Relaxed structures from a DFT study of a Ga vacancy near the interface of pseudomorphic Al0.5Ga0.5N on GaN(0001)

They can include metastable forms and reference structures, such as a clean host or a free molecule. Learned potentials proposed many of the starting structures, and made any amorphous part.

A periodic cell (Al40Ga119N160, charge +2, net moment 1 μB), relaxed in r2SCAN:
319
Lattice="12.7344 0 0 0 11.0283 0 0 0 25.6158" pbc="T T T"
N 0.012 1.818 0.724
N 3.189 1.807 0.675
N 6.387 1.807 0.737
N 9.56 1.809 0.674
N 1.597 4.581 0.679
N 7.965 4.563 0.699
N 11.153 4.578 0.72
N 0.002 7.333 0.685
N 6.335 7.298 0.739
N 9.547 7.327 0.733
N 1.605 10.078 0.733
N 4.779 10.084 0.693
N 7.958 10.071 0.73
N 11.142 10.084 0.681
N 4.816 4.521 0.796
N 3.218 7.302 0.791
Ga 1.603 0.897 1.335
Ga 4.775 0.896 1.318
Ga 7.987 0.883 1.329
Ga 11.15 0.892 1.322
Ga 3.174 3.639 1.318
Ga 9.57 3.641 1.316
Ga 0.01 3.659 1.333
Ga 1.58 6.41 1.333
Ga 7.957 6.403 1.331
Ga 11.149 6.416 1.334
Ga 3.199 9.169 1.346
Ga 6.359 9.158 1.333
Ga 9.56 9.168 1.341
Ga 12.731 9.169 1.328
Ga 6.423 3.619 1.394
Ga 4.781 6.333 1.382
N 3.002 3.597 3.239
N 1.605 0.907 3.296
N 7.973 0.902 3.287
N 11.151 0.9 3.286
N 4.813 0.952 3.285
N 9.55 3.651 3.279
N 12.712 3.673 3.295
N 1.579 6.443 3.303
N 7.913 6.366 3.299
N 11.13 6.425 3.295
N 6.347 9.149 3.302
N 3.21 9.183 3.312
N 9.539 9.165 3.303
N 12.731 9.184 3.293
N 4.753 6.207 3.567
Ga 6.417 1.929 3.842
Ga 0.004 1.831 3.917
Ga 3.203 1.823 3.92
Ga 9.569 1.818 3.915
Ga 7.897 4.487 3.853
Ga 1.543 4.617 3.931
Ga 11.122 4.591 3.922
Ga 9.537 7.323 3.928
Ga 12.704 7.359 3.935
Ga 1.581 10.109 3.927
Ga 4.795 10.131 3.94
Ga 7.957 10.1 3.924
Ga 11.136 10.098 3.928
Ga 3.085 7.398 4
Ga 6.428 7.36 4.005
N 4.679 4.997 4.196
N 4.696 4.897 5.505
N 6.354 1.886 5.82
N 7.929 4.616 5.829
N 3.192 1.864 5.869
N 9.551 1.857 5.871
N 12.729 1.861 5.876
N 1.575 4.638 5.879
N 11.129 4.617 5.878
N 3.137 7.423 5.917
N 6.39 7.413 5.92
N 9.537 7.363 5.88
N 12.719 7.373 5.888
N 1.578 10.142 5.882
N 4.776 10.145 5.889
N 7.957 10.139 5.877
N 11.134 10.123 5.883
Ga 1.573 0.943 6.523
Ga 7.971 0.94 6.505
Ga 11.141 0.932 6.521
Ga 4.778 0.951 6.512
Ga 6.467 3.639 6.524
Ga 3.105 3.668 6.473
Ga 9.555 3.687 6.507
Ga 12.709 3.69 6.525
Ga 7.965 6.451 6.533
Ga 11.131 6.453 6.53
Ga 4.762 6.608 6.537
Ga 9.547 9.206 6.525
Ga 12.723 9.213 6.53
Ga 3.165 9.266 6.548
Ga 6.376 9.256 6.548
Ga 1.56 6.468 6.553
N 3.199 3.718 8.405
N 6.343 3.713 8.43
N 1.591 0.949 8.47
N 4.777 0.948 8.457
N 7.947 0.95 8.456
N 11.137 0.941 8.469
N 9.537 3.7 8.456
N 12.73 3.698 8.471
N 1.583 6.46 8.486
N 4.768 6.462 8.453
N 7.954 6.45 8.471
N 11.135 6.455 8.478
N 3.18 9.224 8.488
N 6.362 9.22 8.485
N 9.542 9.211 8.475
N 12.731 9.214 8.477
Ga 3.186 1.866 9.1
Ga 6.358 1.855 9.117
Ga 9.547 1.86 9.111
Ga 12.726 1.858 9.121
Ga 1.586 4.621 9.108
Ga 4.763 4.632 9.111
Ga 7.961 4.623 9.118
Ga 11.134 4.616 9.119
Ga 3.168 7.385 9.128
Ga 6.372 7.381 9.121
Ga 9.547 7.375 9.125
Ga 12.722 7.379 9.129
Ga 1.581 10.138 9.13
Ga 4.773 10.14 9.128
Ga 7.958 10.137 9.124
Ga 11.137 10.132 9.12
N 3.185 1.864 11.046
N 6.361 1.86 11.059
N 9.548 1.856 11.057
N 12.728 1.853 11.068
N 1.596 4.609 11.051
N 4.769 4.613 11.051
N 7.953 4.61 11.056
N 11.135 4.609 11.067
N 3.18 7.369 11.07
N 6.364 7.37 11.061
N 9.542 7.367 11.072
N 12.732 7.37 11.071
N 1.586 10.127 11.075
N 4.774 10.133 11.069
N 7.953 10.128 11.071
N 11.14 10.126 11.066
Ga 1.592 0.94 11.706
Ga 4.769 0.94 11.717
Ga 7.958 0.939 11.708
Ga 11.137 0.933 11.718
Ga 3.179 3.692 11.717
Ga 6.363 3.695 11.709
Ga 9.545 3.688 11.718
Ga 12.733 3.692 11.704
Ga 1.587 6.446 11.718
Ga 7.953 6.448 11.72
Ga 11.139 6.448 11.711
Ga 4.773 6.452 11.71
Ga 3.181 9.211 11.712
Ga 6.363 9.208 11.72
Ga 9.549 9.208 11.711
Ga 12.728 9.206 11.724
N 1.625 0.949 13.652
N 4.743 0.913 13.675
N 7.987 0.948 13.653
N 11.11 0.911 13.678
N 0.031 3.705 13.651
N 3.153 3.668 13.674
N 6.395 3.705 13.652
N 9.517 3.667 13.676
N 1.56 6.423 13.676
N 7.925 6.423 13.677
N 4.806 6.459 13.653
N 11.172 6.46 13.657
N 3.214 9.217 13.657
N 6.335 9.181 13.678
N 9.58 9.217 13.657
N 12.702 9.182 13.682
Ga 0.001 1.848 14.279
Al 3.183 1.847 14.269
Ga 6.367 1.848 14.282
Al 9.549 1.846 14.268
Al 1.591 4.603 14.268
Ga 4.775 4.605 14.284
Al 7.957 4.603 14.269
Ga 11.143 4.604 14.28
Al -0.001 7.36 14.268
Ga 3.184 7.361 14.282
Al 6.366 7.36 14.269
Ga 9.55 7.361 14.282
Ga 1.593 10.12 14.281
Al 4.775 10.118 14.268
Ga 7.959 10.119 14.282
Al 11.141 10.118 14.269
N 3.152 1.821 16.162
N 9.517 1.82 16.161
N 0.031 1.856 16.235
N 6.397 1.857 16.237
N 1.56 4.577 16.161
N 4.806 4.613 16.238
N 7.925 4.577 16.161
N 11.173 4.612 16.236
N 6.334 7.334 16.162
N 12.703 7.333 16.162
N 3.214 7.37 16.237
N 9.58 7.37 16.237
N 1.623 10.128 16.237
N 4.743 10.092 16.161
N 7.988 10.127 16.237
N 11.11 10.091 16.162
Al 1.598 0.922 16.805
Ga 4.768 0.914 16.812
Al 7.964 0.922 16.805
Ga 11.135 0.915 16.808
Al 0.006 3.679 16.805
Ga 3.176 3.672 16.812
Al 6.372 3.679 16.807
Ga 9.543 3.672 16.809
Ga 1.585 6.429 16.811
Al 4.781 6.436 16.807
Ga 7.95 6.429 16.811
Al 11.148 6.436 16.805
Al 3.189 9.193 16.806
Ga 6.359 9.186 16.811
Al 9.555 9.193 16.805
Ga 12.727 9.186 16.809
N 1.631 0.932 18.701
N 7.995 0.932 18.701
N 0.039 3.691 18.7
N 6.404 3.69 18.703
N 4.812 6.446 18.703
N 11.179 6.448 18.7
N 3.222 9.203 18.702
N 9.586 9.203 18.701
N 4.746 0.892 18.773
N 11.113 0.894 18.768
N 3.155 3.651 18.772
N 9.52 3.651 18.77
N 1.564 6.408 18.772
N 7.928 6.408 18.772
N 6.337 9.163 18.773
N 12.706 9.165 18.77
Ga 0.011 1.835 19.335
Al 3.182 1.828 19.339
Ga 6.377 1.835 19.338
Al 9.549 1.828 19.336
Al 1.591 4.586 19.339
Ga 4.785 4.593 19.34
Al 7.957 4.586 19.339
Ga 11.153 4.593 19.336
Al -0.001 7.342 19.337
Ga 3.195 7.349 19.341
Al 6.364 7.341 19.342
Ga 9.559 7.349 19.338
Ga 1.603 10.105 19.338
Al 4.773 10.097 19.341
Ga 7.967 10.105 19.338
Al 11.141 10.099 19.335
N 3.154 1.805 21.238
N 9.519 1.803 21.233
N 1.564 4.563 21.238
N 7.926 4.562 21.238
N 6.332 7.314 21.242
N 12.705 7.317 21.234
N 4.744 10.072 21.241
N 11.11 10.074 21.231
N 0.037 1.842 21.3
N 6.403 1.842 21.306
N 4.812 4.598 21.309
N 11.178 4.599 21.302
N 3.223 7.353 21.311
N 9.583 7.354 21.306
N 1.63 10.11 21.306
N 7.991 10.11 21.307
Al 1.6 0.905 21.864
Ga 4.773 0.898 21.864
Al 7.968 0.904 21.865
Ga 11.14 0.899 21.859
Al 0.009 3.664 21.863
Ga 3.182 3.658 21.868
Al 6.376 3.663 21.866
Ga 9.547 3.657 21.861
Ga 1.589 6.417 21.869
Al 4.783 6.416 21.878
Ga 7.952 6.414 21.872
Al 11.151 6.421 21.865
Al 3.192 9.173 21.875
Ga 6.362 9.165 21.872
Al 9.559 9.177 21.865
Ga 12.73 9.171 21.862
N 1.634 0.917 23.764
N 4.751 0.875 23.834
N 8 0.915 23.768
N 11.116 0.879 23.824
N 3.162 3.638 23.844
N 9.521 3.637 23.83
N 0.044 3.678 23.763
N 6.41 3.673 23.773
N 1.568 6.399 23.841
N 4.815 6.417 23.793
N 7.922 6.391 23.849
N 11.182 6.437 23.766
N 6.335 9.136 23.846
N 3.227 9.179 23.783
N 9.59 9.19 23.766
N 12.705 9.152 23.829
Ga 0.011 1.821 24.379
Al 3.187 1.811 24.39
Ga 6.382 1.818 24.38
Al 9.558 1.814 24.386
Al 1.593 4.577 24.392
Ga 4.796 4.56 24.401
Al 7.962 4.568 24.396
Ga 11.155 4.58 24.377
Al 0.001 7.334 24.394
Ga 3.2 7.325 24.409
Al 6.36 7.319 24.419
Ga 9.559 7.335 24.384
Ga 1.6 10.089 24.385
Al 4.779 10.084 24.4
Ga 7.968 10.085 24.384
Al 11.145 10.088 24.391

A periodic cell (Al40Ga119N160, charge +2, net moment 1 μB), relaxed in r2SCAN:
319
Lattice="12.7344 0 0 0 11.0283 0 0 0 25.6158" pbc="T T T"
N 0.032 1.832 0.734
N 6.41 1.816 0.739
N 9.579 1.814 0.673
N 3.218 1.874 0.736
N 1.65 4.589 0.73
N 7.998 4.567 0.689
N 11.186 4.588 0.726
N 6.345 7.307 0.731
N 9.558 7.333 0.729
N 0.01 7.352 0.686
N 1.62 10.114 0.744
N 4.79 10.103 0.697
N 7.967 10.073 0.73
N 11.153 10.095 0.682
N 4.876 4.543 0.778
N 3.221 7.322 0.782
Ga 4.802 0.911 1.329
Ga 8.007 0.882 1.329
Ga 11.167 0.901 1.326
Ga 9.598 3.646 1.314
Ga 0.038 3.669 1.343
Ga 3.26 3.714 1.35
Ga 1.583 6.438 1.341
Ga 7.968 6.405 1.322
Ga 11.159 6.428 1.338
Ga 0.009 9.192 1.331
Ga 3.209 9.187 1.349
Ga 6.366 9.159 1.337
Ga 9.571 9.172 1.341
Ga 1.628 0.932 1.353
Ga 6.471 3.624 1.412
Ga 4.783 6.351 1.367
N 7.99 0.877 3.285
N 11.177 0.91 3.288
N 1.67 0.996 3.315
N 4.829 0.968 3.291
N 9.581 3.643 3.273
N 0.041 3.684 3.304
N 7.911 6.35 3.283
N 11.13 6.431 3.296
N 1.544 6.47 3.301
N 6.329 9.101 3.304
N 0.012 9.221 3.295
N 3.208 9.192 3.309
N 9.545 9.16 3.3
N 3.393 3.961 3.486
N 4.629 6.118 3.489
Ga 6.45 1.911 3.848
Ga 7.918 4.476 3.843
Ga 0.021 1.844 3.938
Ga 9.581 1.809 3.918
Ga 11.142 4.596 3.926
Ga 9.523 7.317 3.925
Ga 12.688 7.392 3.941
Ga 1.604 10.147 3.933
Ga 4.796 10.121 3.941
Ga 7.946 10.066 3.925
Ga 11.136 10.106 3.933
Ga 3.275 1.88 3.979
Ga 1.536 4.68 3.979
Ga 6.364 7.261 3.974
Ga 3.086 7.383 3.974
N 4.392 4.821 4.091
N 4.608 4.695 5.517
N 6.349 1.868 5.814
N 7.916 4.594 5.81
N 9.539 1.84 5.868
N 3.177 1.863 5.896
N 12.72 1.852 5.887
N 1.533 4.633 5.902
N 11.11 4.606 5.876
N 3.125 7.394 5.898
N 6.339 7.353 5.89
N 9.516 7.351 5.874
N 12.697 7.375 5.889
N 1.573 10.136 5.882
N 4.763 10.13 5.884
N 7.934 10.113 5.874
N 11.12 10.116 5.883
Ga 6.365 3.674 6.435
Ga 1.567 0.935 6.534
Ga 4.775 0.937 6.516
Ga 7.95 0.926 6.5
Ga 11.127 0.923 6.526
Ga 3.101 3.69 6.486
Ga 9.525 3.674 6.5
Ga 12.683 3.681 6.54
Ga 7.94 6.427 6.511
Ga 11.111 6.443 6.528
Ga 4.722 6.502 6.485
Ga 3.159 9.237 6.54
Ga 6.352 9.207 6.528
Ga 9.531 9.193 6.522
Ga 12.712 9.212 6.531
Ga 1.538 6.468 6.557
N 3.171 3.703 8.421
N 6.314 3.704 8.383
N 9.519 3.686 8.449
N 4.746 6.43 8.421
N 1.577 0.936 8.477
N 4.763 0.933 8.456
N 7.933 0.934 8.45
N 11.124 0.929 8.472
N 12.709 3.686 8.481
N 7.936 6.436 8.452
N 11.119 6.444 8.475
N 1.565 6.451 8.487
N 3.167 9.207 8.48
N 6.346 9.196 8.468
N 9.529 9.199 8.471
N 12.718 9.206 8.477
Ga 9.531 1.848 9.106
Ga 12.713 1.846 9.126
Ga 3.172 1.855 9.101
Ga 6.346 1.857 9.093
Ga 1.568 4.61 9.113
Ga 4.747 4.61 9.107
Ga 7.93 4.604 9.09
Ga 11.111 4.606 9.119
Ga 3.16 7.366 9.115
Ga 6.348 7.356 9.098
Ga 9.526 7.361 9.117
Ga 12.706 7.37 9.128
Ga 1.572 10.123 9.129
Ga 4.763 10.124 9.118
Ga 7.939 10.121 9.113
Ga 11.123 10.12 9.119
N 3.175 1.854 11.048
N 6.352 1.854 11.044
N 4.758 4.602 11.049
N 7.938 4.599 11.038
N 6.35 7.357 11.045
N 9.538 1.847 11.054
N 12.718 1.844 11.072
N 1.583 4.602 11.056
N 11.121 4.601 11.067
N 3.171 7.358 11.061
N 9.529 7.357 11.066
N 12.72 7.362 11.071
N 1.577 10.117 11.074
N 4.766 10.123 11.061
N 7.941 10.118 11.062
N 11.13 10.117 11.065
Ga 1.583 0.931 11.706
Ga 4.763 0.931 11.708
Ga 7.945 0.93 11.698
Ga 11.125 0.925 11.717
Ga 3.169 3.683 11.715
Ga 6.353 3.685 11.701
Ga 9.53 3.681 11.71
Ga 12.72 3.684 11.705
Ga 1.577 6.44 11.715
Ga 4.764 6.441 11.704
Ga 7.939 6.435 11.707
Ga 11.126 6.441 11.708
Ga 3.174 9.2 11.706
Ga 6.353 9.195 11.71
Ga 9.537 9.198 11.705
Ga 12.718 9.198 11.722
N 7.981 0.943 13.647
N 6.391 3.699 13.647
N 4.8 6.454 13.65
N 1.62 0.943 13.653
N 4.739 0.907 13.67
N 11.104 0.906 13.678
N 0.025 3.7 13.653
N 3.148 3.663 13.674
N 9.51 3.663 13.672
N 1.556 6.419 13.675
N 7.919 6.417 13.669
N 11.166 6.456 13.655
N 3.21 9.212 13.653
N 6.33 9.174 13.672
N 9.575 9.212 13.653
N 12.697 9.177 13.682
Al 3.18 1.842 14.266
Ga 6.363 1.843 14.277
Al 9.543 1.842 14.263
Ga 12.731 1.843 14.278
Al 1.587 4.599 14.266
Ga 4.771 4.6 14.28
Al 7.952 4.599 14.264
Ga 11.137 4.599 14.277
Ga 3.179 7.357 14.279
Al 6.362 7.355 14.264
Ga 9.544 7.356 14.277
Al 12.729 7.356 14.266
Ga 1.589 10.115 14.28
Al 4.771 10.113 14.262
Ga 7.953 10.114 14.276
Al 11.136 10.113 14.267
N 3.153 1.82 16.161
N 9.517 1.819 16.159
N 0.031 1.856 16.236
N 6.397 1.856 16.235
N 1.561 4.577 16.161
N 4.806 4.613 16.236
N 7.925 4.576 16.159
N 11.173 4.612 16.236
N 6.334 7.333 16.159
N 12.703 7.333 16.162
N 3.215 7.37 16.237
N 9.579 7.369 16.235
N 1.623 10.127 16.238
N 4.743 10.091 16.159
N 7.988 10.127 16.234
N 11.11 10.09 16.162
Al 1.599 0.922 16.805
Ga 4.769 0.914 16.809
Al 7.964 0.921 16.803
Ga 11.136 0.915 16.807
Al 0.007 3.679 16.804
Ga 3.177 3.672 16.81
Al 6.373 3.678 16.805
Ga 9.544 3.671 16.807
Ga 1.586 6.428 16.81
Al 4.781 6.436 16.805
Ga 7.951 6.428 16.808
Al 11.148 6.436 16.803
Al 3.19 9.193 16.805
Ga 6.359 9.185 16.808
Al 9.556 9.192 16.802
Ga 12.728 9.186 16.808
N 1.636 0.937 18.703
N 8.001 0.935 18.7
N 0.045 3.694 18.702
N 6.409 3.692 18.703
N 4.817 6.45 18.703
N 11.185 6.451 18.701
N 3.227 9.207 18.704
N 9.592 9.207 18.7
N 4.75 0.896 18.773
N 11.12 0.898 18.77
N 3.16 3.654 18.773
N 9.527 3.654 18.77
N 1.569 6.411 18.773
N 7.933 6.411 18.77
N 6.34 9.167 18.772
N 12.712 9.168 18.772
Ga 0.018 1.84 19.338
Al 3.189 1.833 19.341
Ga 6.382 1.837 19.337
Al 9.555 1.831 19.335
Al 1.598 4.59 19.34
Ga 4.791 4.596 19.339
Al 7.964 4.589 19.336
Ga 11.16 4.596 19.336
Al 0.005 7.346 19.338
Al 6.37 7.345 19.34
Ga 3.199 7.353 19.342
Ga 9.565 7.352 19.336
Ga 1.608 10.111 19.34
Al 4.779 10.102 19.342
Ga 7.973 10.108 19.336
Al 11.147 10.102 19.334
N 3.165 1.815 21.242
N 9.53 1.809 21.233
N 1.576 4.57 21.242
N 7.94 4.568 21.235
N 6.342 7.322 21.241
N 12.716 7.325 21.239
N 4.752 10.082 21.245
N 11.121 10.081 21.232
N 6.412 1.846 21.307
N 0.05 1.851 21.309
N 4.823 4.605 21.311
N 11.193 4.605 21.306
N 3.23 7.362 21.315
N 9.593 7.361 21.306
N 1.64 10.123 21.312
N 8 10.116 21.306
Al 1.615 0.917 21.875
Ga 4.781 0.908 21.872
Al 7.978 0.91 21.864
Ga 11.152 0.906 21.859
Al 0.025 3.673 21.872
Ga 3.194 3.667 21.873
Al 6.39 3.668 21.862
Ga 9.56 3.663 21.86
Ga 1.598 6.422 21.874
Al 4.793 6.425 21.876
Ga 7.962 6.42 21.868
Al 11.161 6.429 21.865
Ga 0.006 9.181 21.864
Al 3.201 9.183 21.877
Ga 6.371 9.174 21.87
Al 9.569 9.184 21.864
N 1.659 0.938 23.784
N 8.015 0.922 23.769
N 11.135 0.889 23.827
N 9.543 3.645 23.83
N 0.07 3.692 23.779
N 6.432 3.68 23.767
N 4.826 6.43 23.79
N 7.934 6.4 23.845
N 11.196 6.447 23.767
N 6.345 9.148 23.846
N 3.237 9.194 23.787
N 9.603 9.199 23.766
N 12.721 9.166 23.833
N 4.76 0.893 23.851
N 3.183 3.655 23.855
N 1.579 6.405 23.853
Ga 0.027 1.832 24.387
Al 3.206 1.84 24.417
Ga 6.401 1.829 24.384
Al 9.574 1.821 24.386
Al 1.621 4.587 24.415
Ga 4.827 4.573 24.391
Al 7.983 4.575 24.392
Ga 11.174 4.59 24.38
Al 0.012 7.348 24.396
Ga 3.21 7.34 24.406
Al 6.372 7.33 24.414
Ga 9.571 7.344 24.382
Ga 1.614 10.107 24.393
Al 4.791 10.097 24.404
Ga 7.979 10.092 24.384
Al 11.157 10.098 24.392

A periodic cell (Al40Ga119N160, charge +2, net moment 1 μB), relaxed in r2SCAN:
319
Lattice="12.7344 0 0 0 11.0283 0 0 0 25.6158" pbc="T T T"
N 3.14 1.812 0.69
N 9.516 1.831 0.689
N 12.705 1.816 0.718
N 1.547 4.569 0.688
N 7.895 4.589 0.73
N 11.101 4.588 0.726
N 6.328 7.32 0.733
N 12.726 7.331 0.684
N 9.54 7.355 0.73
N 1.586 10.072 0.73
N 4.755 10.103 0.698
N 7.932 10.115 0.745
N 11.127 10.095 0.682
N 6.331 1.877 0.785
N 4.678 4.544 0.775
N 3.203 7.309 0.781
Ga 1.552 0.881 1.33
Ga 4.737 0.911 1.329
Ga 11.107 0.901 1.326
Ga 9.51 3.663 1.331
Ga 12.685 3.652 1.327
Ga 1.571 6.406 1.324
Ga 7.956 6.438 1.34
Ga 11.135 6.428 1.338
Ga 6.34 9.182 1.336
Ga 9.54 9.198 1.344
Ga 12.713 9.167 1.33
Ga 7.931 0.933 1.355
Ga 3.079 3.617 1.385
Ga 6.289 3.721 1.367
Ga 4.776 6.351 1.367
Ga 3.182 9.165 1.351
N 1.562 0.876 3.285
N 11.102 0.91 3.288
N 4.714 0.97 3.291
N 7.883 0.995 3.316
N 12.702 3.645 3.282
N 9.507 3.682 3.296
N 1.632 6.349 3.285
N 11.156 6.43 3.296
N 7.999 6.47 3.3
N 3.218 9.104 3.313
N 0.003 9.157 3.293
N 6.339 9.19 3.301
N 9.536 9.223 3.302
N 6.155 3.963 3.49
N 4.922 6.119 3.489
Ga 1.63 4.476 3.847
Ga 9.528 1.845 3.942
Ga 12.702 1.808 3.914
Ga 3.096 1.919 3.851
Ga 11.138 4.595 3.927
Ga 0.024 7.318 3.93
Ga 9.594 7.39 3.938
Ga 1.6 10.066 3.926
Ga 4.752 10.122 3.942
Ga 7.943 10.146 3.933
Ga 11.149 10.106 3.933
Ga 6.273 1.877 3.975
Ga 8.015 4.68 3.977
Ga 3.182 7.261 3.971
Ga 6.462 7.386 3.977
N 5.162 4.825 4.094
N 4.941 4.697 5.517
N 3.198 1.868 5.816
N 1.631 4.595 5.813
N 0.008 1.84 5.866
N 6.371 1.863 5.893
N 9.563 1.853 5.889
N 8.015 4.632 5.901
N 11.171 4.606 5.877
N 0.031 7.352 5.877
N 3.209 7.353 5.889
N 6.423 7.395 5.9
N 9.584 7.374 5.887
N 1.612 10.113 5.875
N 4.786 10.131 5.884
N 7.974 10.136 5.882
N 11.162 10.116 5.883
Ga 3.181 3.674 6.436
Ga 1.597 0.926 6.5
Ga 4.773 0.938 6.516
Ga 7.979 0.935 6.534
Ga 11.155 0.923 6.526
Ga 0.022 3.673 6.502
Ga 6.448 3.69 6.486
Ga 9.599 3.682 6.54
Ga 1.608 6.428 6.512
Ga 11.17 6.443 6.529
Ga 4.825 6.503 6.486
Ga 0.017 9.194 6.523
Ga 3.196 9.207 6.528
Ga 6.388 9.238 6.54
Ga 9.57 9.211 6.531
Ga 8.01 6.468 6.556
N 3.233 3.705 8.382
N 6.376 3.703 8.423
N 4.801 6.43 8.422
N 1.614 0.934 8.451
N 4.785 0.934 8.456
N 7.97 0.936 8.476
N 11.158 0.929 8.472
N 0.028 3.686 8.452
N 9.572 3.687 8.479
N 1.611 6.437 8.453
N 11.162 6.444 8.476
N 7.983 6.451 8.486
N 0.018 9.199 8.469
N 3.201 9.196 8.47
N 6.38 9.207 8.478
N 9.563 9.206 8.479
Ga 0.017 1.847 9.109
Ga 9.569 1.848 9.123
Ga 3.201 1.858 9.091
Ga 6.375 1.854 9.104
Ga 1.62 4.604 9.091
Ga 4.798 4.61 9.107
Ga 7.982 4.61 9.113
Ga 11.168 4.606 9.119
Ga 0.021 7.362 9.115
Ga 3.2 7.355 9.101
Ga 6.388 7.367 9.113
Ga 9.576 7.369 9.13
Ga 1.606 10.121 9.113
Ga 4.787 10.124 9.118
Ga 7.973 10.124 9.129
Ga 11.161 10.12 9.119
N 3.196 1.857 11.039
N 1.614 4.599 11.039
N 4.784 4.602 11.049
N 0.01 1.844 11.06
N 9.563 1.846 11.067
N 6.373 1.851 11.053
N 7.969 4.602 11.056
N 11.156 4.601 11.067
N 0.018 7.359 11.061
N 3.197 7.355 11.051
N 6.376 7.361 11.056
N 9.561 7.359 11.076
N 1.602 10.118 11.062
N 4.786 10.123 11.061
N 7.966 10.117 11.074
N 11.156 10.117 11.066
Ga 1.605 0.93 11.698
Ga 4.781 0.931 11.708
Ga 7.967 0.931 11.705
Ga 11.152 0.925 11.717
Ga 0.017 3.683 11.699
Ga 3.194 3.683 11.712
Ga 6.378 3.686 11.704
Ga 9.561 3.683 11.716
Ga 1.605 6.436 11.707
Ga 4.787 6.441 11.704
Ga 7.966 6.44 11.715
Ga 11.158 6.441 11.708
Ga 0.01 9.196 11.716
Ga 3.194 9.197 11.7
Ga 6.373 9.198 11.717
Ga 9.563 9.201 11.712
N 1.63 0.943 13.647
N 0.039 3.699 13.648
N 4.811 6.454 13.65
N 3.219 9.21 13.648
N 4.747 0.907 13.67
N 7.992 0.943 13.653
N 11.117 0.906 13.678
N 3.158 3.663 13.671
N 6.401 3.7 13.651
N 9.523 3.664 13.676
N 1.567 6.417 13.67
N 7.931 6.419 13.676
N 11.179 6.455 13.655
N 6.339 9.176 13.677
N 9.586 9.214 13.659
N 12.709 9.176 13.677
Ga 0.007 1.843 14.276
Al 3.187 1.842 14.265
Ga 6.37 1.843 14.279
Al 9.553 1.842 14.265
Al 1.597 4.599 14.264
Ga 4.78 4.6 14.28
Al 7.962 4.599 14.266
Ga 11.149 4.599 14.277
Al 0.006 7.355 14.264
Ga 3.189 7.356 14.277
Al 6.37 7.356 14.266
Ga 9.556 7.356 14.279
Ga 1.598 10.114 14.275
Al 4.778 10.113 14.263
Ga 7.962 10.115 14.279
Al 11.147 10.113 14.267
N 3.149 1.82 16.16
N 9.514 1.819 16.161
N 0.028 1.856 16.234
N 6.393 1.856 16.236
N 1.558 4.576 16.159
N 4.802 4.613 16.236
N 7.922 4.577 16.161
N 11.17 4.612 16.235
N 6.331 7.333 16.162
N 12.701 7.332 16.16
N 3.212 7.37 16.235
N 9.577 7.369 16.237
N 1.621 10.127 16.234
N 4.74 10.091 16.159
N 7.985 10.127 16.237
N 11.107 10.09 16.162
Al 1.593 0.921 16.802
Ga 4.764 0.914 16.809
Al 7.959 0.922 16.805
Ga 11.131 0.915 16.807
Al 0.001 3.679 16.802
Ga 3.172 3.671 16.809
Al 6.368 3.679 16.805
Ga 9.539 3.672 16.808
Ga 1.582 6.428 16.808
Al 4.777 6.436 16.805
Ga 7.947 6.428 16.81
Al 11.144 6.436 16.803
Al 3.186 9.193 16.803
Ga 6.355 9.186 16.81
Al 9.551 9.193 16.804
Ga 12.724 9.185 16.807
N 1.618 0.935 18.7
N 7.983 0.937 18.703
N 0.025 3.693 18.7
N 6.392 3.693 18.703
N 4.802 6.449 18.703
N 11.168 6.45 18.701
N 3.212 9.206 18.702
N 9.575 9.207 18.702
N 4.735 0.896 18.773
N 11.1 0.898 18.77
N 3.143 3.653 18.773
N 9.507 3.655 18.772
N 1.553 6.411 18.771
N 7.917 6.411 18.774
N 6.326 9.168 18.774
N 12.694 9.168 18.77
Al 3.17 1.83 19.337
Ga 6.364 1.84 19.34
Al 9.534 1.833 19.338
Ga 12.732 1.838 19.334
Al 1.577 4.589 19.336
Ga 4.773 4.596 19.339
Al 7.943 4.59 19.341
Ga 11.138 4.596 19.336
Al 6.353 7.346 19.342
Al 12.722 7.345 19.336
Ga 3.183 7.352 19.339
Ga 9.547 7.353 19.338
Ga 1.591 10.108 19.336
Al 4.762 10.102 19.342
Ga 7.955 10.111 19.34
Al 11.128 10.103 19.334
N 3.134 1.807 21.237
N 9.495 1.812 21.238
N 1.539 4.568 21.236
N 7.903 4.57 21.242
N 6.316 7.323 21.244
N 12.687 7.322 21.235
N 4.727 10.082 21.245
N 11.092 10.081 21.232
N 0.016 1.848 21.303
N 6.38 1.853 21.313
N 4.789 4.606 21.312
N 11.154 4.606 21.306
N 3.204 7.36 21.311
N 9.565 7.364 21.309
N 1.612 10.116 21.306
N 7.972 10.123 21.311
Al 1.579 0.91 21.864
Ga 4.753 0.908 21.872
Al 7.942 0.917 21.874
Ga 11.115 0.907 21.86
Ga 3.155 3.661 21.858
Al 6.351 3.674 21.875
Ga 9.521 3.666 21.868
Al 12.719 3.67 21.863
Ga 1.571 6.421 21.867
Al 4.765 6.425 21.876
Ga 7.935 6.422 21.874
Al 11.131 6.429 21.865
Al 3.175 9.181 21.873
Ga 6.345 9.176 21.874
Al 9.538 9.188 21.867
Ga 12.711 9.177 21.861
N 1.606 0.922 23.767
N 7.961 0.937 23.783
N 11.08 0.89 23.827
N 3.119 3.639 23.831
N 0.009 3.686 23.766
N 6.368 3.695 23.79
N 9.482 3.652 23.842
N 1.548 6.401 23.845
N 4.795 6.43 23.79
N 11.161 6.446 23.767
N 3.207 9.189 23.782
N 9.564 9.207 23.77
N 12.682 9.158 23.829
N 4.723 0.893 23.85
N 7.904 6.405 23.853
N 6.314 9.153 23.851
Al 3.151 1.823 24.393
Ga 6.347 1.844 24.407
Al 9.523 1.829 24.398
Ga 12.712 1.825 24.375
Al 1.562 4.575 24.391
Ga 4.731 4.573 24.389
Al 7.924 4.587 24.414
Ga 11.119 4.59 24.38
Ga 3.18 7.335 24.404
Al 6.343 7.335 24.417
Al 12.716 7.34 24.393
Ga 9.541 7.352 24.384
Ga 1.578 10.092 24.384
Al 4.755 10.097 24.404
Ga 7.944 10.106 24.393
Al 11.123 10.099 24.392
